Simulation summary

Within B3LYP-D4/C-PCM, the second intermediate in the aqueous cleavage of the Si-C bond of SiF3-CH2NH2 (a cluster model of a low-k film, as made or after a plasma) by OH⁻ (3 further explicit waters, etchant at 1 mol/L, associative path; at this point: adduct) is found to have a Si–C distance to the leaving group of 1.953 Å.
Within ωB97X-D3(BJ), the Si(CH<sub>3</sub>)<sub>2</sub>(OCH<sub>3</sub>)<sub>2</sub> + CH<sub>3</sub>OH → Si(CH<sub>3</sub>)(OCH<sub>3</sub>)<sub>3</sub> + CH<sub>4</sub> TS (protolysis, gas phase) (reaction path with spin multiplicity 1) is found to have a distance between the Si and C atoms of the bond being broken of 2.19 Å, a Mayer bond order (MBO) of the Si–C bond being broken of 0.72, a distance between the H and O atoms of the bond being broken of 1.11 Å, a Mayer bond order (MBO) of the H–O bond being broken of 0.56, a forming Si–O bond length of 1.86 Å and a Mayer bond order between the bond-forming Si and O atoms of 0.63.
the GaH(CH<sub>3</sub>)<sub>2</sub> + SiH<sub>4</sub> → GaH<sub>2</sub>(CH<sub>3</sub>) + SiH<sub>3</sub>CH<sub>3</sub> TS (ligand exchange, gas phase) (reaction path with spin multiplicity 1) was studied in ωB97X-D3(BJ), where its forming Si–C bond length equals 2.26 Å and its Mayer bond order between the bond-forming Si and C atoms equals 0.56.